Calculated properties

formula & space group & system & method & remark & result \\
\hline
Ru atom inserted into amorphous Hf$_{2}$Si$_{2}$O$_{5}$N$_{2}$ & - & total cell charge 0, mean over cells of the lowest-energy site & PBEsol on r2SCAN geometries & not checked against measurements; a learned potential made the glass & formation energy in the Ru-rich limit (bulk Ru reference) 2.74 eV; E$_{sol}$ vs. isolated Ru atom -5.02 eV \\
fluorosilicate glass (SiOF) with 7% F (modelled as Si36F8O68) & - & one triplet O2 molecule, at one cell's lowest site, centred 3.02 Å from the nearest atom of the undisturbed glass, closest contact O to F 2.91 Å & PBE0-D3(BJ) on r2SCAN+rVV10 geometries & not checked against measurements; the glass is a bond-switching model; the search can miss sites where the gas takes an electron or reacts & incorporation energy relative to the isolated gas species (negative if bound) -0.23 eV \\
a-HfO$_{2}$ & - & one He atom, most favorable site in one cell, center to nearest glass atom 2.31 Å before insertion, shortest contact after insertion 2.39 Å for He–O & r2SCAN+rVV10 & not checked against measurements; a learned potential made the glass & incorporation energy relative to the isolated gas species (negative if bound) 0.21 eV; zero-point energy correction to the solution energy 0.05 eV \\
Sn atom inserted into amorphous WN & - & initially placed in the largest voids and relaxed, averaged over sites & DFT (r2SCAN) & not checked against measurements; a learned potential made the glass; the glass settled further at some sites & formation energy in the Sn-rich limit (bulk Sn reference) 1.91 eV \\
interstitial Ag atom in hydrogenated amorphous silicon containing 10 at.% hydrogen & - & total cell charge 0, mean over cells of the lowest-energy site & DFT (r2SCAN) & not checked against measurements; a learned potential made the glass; charge or spin leaves the guest in some cells; the glass settled further in some cells & formation energy in the Ag-rich limit (bulk Ag reference) 0.52 eV; E$_{sol}$ vs. isolated Ag atom -2.36 eV \\
amorphous Zr2Al2O7 & - & one He atom, at one cell's lowest site, centred 2.18 Å from the nearest atom of the undisturbed glass, closest contact He to O 2.32 Å & rev-vdW-DF2 on r2SCAN+rVV10 geometries & not checked against measurements; a learned potential made the glass & incorporation energy relative to the isolated gas species (negative if bound) 0.53 eV \\
Al3Sc & Pm-3m & Cu on Sc's site, rich limits set by the pure elements or spontaneous vacancies, ignoring other compounds & DFT (r2SCAN) & not checked against measurements & heat of solution of bulk copper at the Al-rich limit 0.80 eV; heat of solution of bulk copper at the Sc-rich limit 2.76 eV \\
interstitial Sc atom in amorphous hydrogenated silicon carbonitride, a-SiCN:H, containing 39 at.% H & - & total cell charge 0, mean over cells of the lowest-energy site & DFT (r2SCAN) & not checked against measurements; the glass is a bond-switching model & formation energy in the Sc-rich limit (bulk Sc reference) -0.20 eV; E$_{sol}$ vs. isolated Sc atom -4.21 eV \\
a-Al$_{2}$O$_{3}$ & - & one He atom, most favorable site in one cell, center to nearest glass atom 2.59 Å before insertion, shortest contact after insertion 2.63 Å for He–O & rev-vdW-DF2 on r2SCAN+rVV10 geometries & not checked against measurements; a learned potential made the glass & incorporation energy relative to the isolated gas species (negative if bound) 0.08 eV \\
amorphous Sc2O3 & - & one H2O molecule, at one cell's lowest site, centred 2.03 Å from the nearest atom of the undisturbed glass, closest contact H to O 1.34 Å & r2SCAN+rVV10 & not checked against measurements; a learned potential made the glass; bonds of the glass change; for the intact gas, which may also react with the glass & incorporation energy relative to the isolated gas species (negative if bound) -0.10 eV; zero-point energy correction to the solution energy 0.06 eV \\
TiAlN$_{2}$ & I4$_{1}$/amd & Ru interstitial, ordered alloy & RPBE on r2SCAN geometries & not checked against measurements & Ru defect formation energy (reference: elemental bulk Ru) 8.47 eV \\
compacted amorphous SiO$_{2}$ & - & one Cl2 molecule, most favorable site in one cell, center to nearest glass atom 2.53 Å before insertion, shortest contact after insertion 2.89 Å for Cl–O & rev-vdW-DF2 on r2SCAN+rVV10 geometries & not checked against measurements; the glass is a bond-switching model; for the intact gas, which may also react with the glass & incorporation energy relative to the isolated gas species (negative if bound) 0.06 eV \\
Pd$_{2}$Si & P$\bar{6}$2m & N bound to the Pd vacancy, lowest-energy V_Pd site, N neighbors: 2 Si, incl. E$_{f}$(V_Pd), μ_N from N$_{2}$(g), μ_Pd from pure Pd & RPBE on rescaled r2SCAN geometries & not checked against measurements & dissolution energy neglecting zero-point vibrations 3.17 eV; zero-point-corrected dissolution energy (zero-point term from r²SCAN) 3.18 eV \\
BPSG with an atomic ratio B:P:Si = 3:2:14 (modeled as Si$_{28}$B$_{6}$P$_{4}$O$_{75}$) & - & one NO molecule, lowest-energy site in one cell, centered 3 Å from the nearest atom of the pristine glass, shortest O–O contact 2.86 Å & rev-vdW-DF2 on r2SCAN+rVV10 geometries & not checked against measurements; the glass is a bond-switching model; the search can miss sites where the gas takes an electron or reacts & incorporation energy relative to the isolated gas species (negative if bound) -0.31 eV \\
Mo3Al & Pm-3n & F trapped at a vacancy of Mo, F next to 1 Al and 2 Mo, including the vacancy's formation, F taken from F2 gas, removed Mo referred to the pure element & PBEsol on rescaled r2SCAN geometries & not checked against measurements & dissolution energy neglecting zero-point vibrations 1.48 eV; zero-point-corrected dissolution energy (zero-point term from r²SCAN) 1.50 eV \\
Ni$_{2}$Si & Pnma & C bound to the Si vacancy, C coordinated by 6 Ni, vacancy formation energy included, C from CH$_{4}$ releasing H$_{2}$, removed Si referenced to elemental Si & r2SCAN+rVV10 on rescaled r2SCAN geometries & not checked against measurements & dissolution energy neglecting zero-point vibrations 4.74 eV; zero-point-corrected dissolution energy (zero-point term from r²SCAN) 4.15 eV \\
an extra Ga atom in organosilicate glass (SiCOH) with one methyl group to three Si & - & charge 0, mean over cells' lowest sites & r2SCAN+rVV10 on r2SCAN geometries & not checked against measurements; the glass is a bond-switching model & formation energy in the Ga-rich limit (bulk Ga reference) 2.50 eV; E$_{sol}$ vs. isolated Ga atom -0.54 eV \\
Au atom inserted into amorphous As$_{2}$Se$_{3}$ & - & total cell charge 0, mean over cells of the lowest-energy site & DD-PBE0 on r2SCAN geometries & not checked against measurements; a learned potential made the glass; the guest binds to a flaw of the glass in some cells; charge or spin leaves the guest in some cells & E$_{sol}$ vs. isolated Au atom -2.38 eV \\
organosilica glass (SiCOH) with Si:CH3 = 3:1 (model composition Si$_{30}$C$_{10}$O$_{55}$H$_{30}$) & - & one Kr atom, most favorable site in one cell, center to nearest glass atom 3.22 Å before insertion, shortest contact after insertion 3.28 Å for Kr–H & r2SCAN on r2SCAN+rVV10 geometries & not checked against measurements; the glass is a bond-switching model & incorporation energy relative to the isolated gas species (negative if bound) -0.10 eV \\
TiSi$_{2}$ & Fddd & Hf atom occupying a Si lattice site, element-rich limits at μ$_{i}$ = μ$_{i}$(pure element) or where a vacancy formation energy reaches zero, other compounds neglected & DFT (r2SCAN) & not checked against measurements & heat of solution of bulk hafnium at the Ti-rich limit 0.54 eV; heat of solution of bulk hafnium at the Si-rich limit 1.33 eV \\
extra Sr atom in fluorosilicate glass (SiOF) with 7% F & - & charge state q = +2, electron chemical potential at midgap, average over the cells' most stable sites & r2SCAN+rVV10 on r2SCAN geometries & not checked against measurements; the glass is a bond-switching model & formation energy in the Sr-rich limit (bulk Sr reference) -2.67 eV; E$_{sol}$ vs. isolated Sr atom -4.64 eV \\
MoN & Pnma & Co on Mo's site & RPBE on r2SCAN geometries & not checked against measurements; the perfect host can distort, which makes this less sure & dissolution energy of Co with elemental bulk Co and Mo as reference states 1.36 eV \\
interstitial Co atom in amorphous hydrogenated silicon nitride, a-SiN:H, containing 20 at.% H & - & charge state q = +2, electron chemical potential at midgap, average over the cells' most stable sites & HSE06 on r2SCAN geometries & not checked against measurements; the glass is a bond-switching model; the glass settled further in some cells; the guest binds to a flaw of the glass in some cells; this method may prefer other sites & E$_{sol}$ vs. isolated Co atom -1.34 eV \\
TaSi2 & P6222 & Pt on Ta's site & RPBE on r2SCAN geometries & not checked against measurements & dissolution energy of Pt with elemental bulk Pt and Ta as reference states 1.81 eV \\
amorphous SiOCN (hydrogen content 11 at.%, cell composition Si$_{40}$O$_{40}$N$_{18}$C$_{10}$H$_{14}$) & - & one NH3 molecule, most favorable site in one cell, center to nearest glass atom 2.25 Å before insertion, shortest contact after insertion 2.10 Å for H–O & r2SCAN+rVV10 & not checked against measurements; the glass is a bond-switching model & incorporation energy relative to the isolated gas species (negative if bound) -0.65 eV; zero-point energy correction to the solution energy 0.07 eV \\
CoSi2 & Fm-3m & interstitial Mn & optB86b-vdW on r2SCAN geometries & not checked against measurements & Mn defect formation energy (reference: elemental bulk Mn) -0.57 eV \\
Pt & Fm$\bar{3}$m & N bound to a monovacancy, N coordinated by 4 Pt, vacancy formation energy included, N referenced to gas-phase N$_{2}$ & DFT (r2SCAN) & not checked against measurements; run without spin, though r2SCAN would give the crystal moments; a site further from the vacancy may bind it more & dissolution energy neglecting zero-point vibrations 2.46 eV; zero-point-corrected energy of solution ΔE$_{sol}$ 2.51 eV \\
Ru$_{2}$Al$_{3}$ & I4/mmm & O interstitial, lowest-energy site, O referenced to H$_{2}$O with H$_{2}$ as by-product & RPBE on rescaled r2SCAN geometries & not checked against measurements & dissolution energy neglecting zero-point vibrations 1.60 eV; zero-point-corrected dissolution energy (zero-point term from r²SCAN) 1.40 eV \\
amorphous SiBCN with 8% H (modelled as Si28B24N54C8H10) & - & one CO molecule, at one cell's lowest site, centred 3.24 Å from the nearest atom of the undisturbed glass, closest contact C to H 2.68 Å & PBE0-D3(BJ) on r2SCAN+rVV10 geometries & not checked against measurements; the glass is a bond-switching model; for the intact gas, which may also react with the glass & incorporation energy relative to the isolated gas species (negative if bound) -0.43 eV \\
MoSi2 & I4/mmm & Ge on Si's site & DFT (r2SCAN) & not checked against measurements; may not be converged with the cell's size & dissolution energy of Ge with elemental bulk Ge and Si as reference states 0.71 eV \\
Ni$_{3}$Si & Pm$\bar{3}$m & N interstitial, lowest-energy site, N coordinated by 6 Ni, relative to gas-phase N$_{2}$ & r2SCAN+rVV10 on rescaled r2SCAN geometries & not checked against measurements & dissolution energy neglecting zero-point vibrations 1.89 eV; zero-point-corrected dissolution energy (zero-point term from r²SCAN) 1.95 eV \\
an extra Cd atom in amorphous Al2O3 & - & charge +1, Fermi level at mid-gap, mean over cells' lowest sites & HSE06 on r2SCAN geometries & not checked against measurements; a learned potential made the glass & E$_{sol}$ vs. isolated Cd atom 1.03 eV \\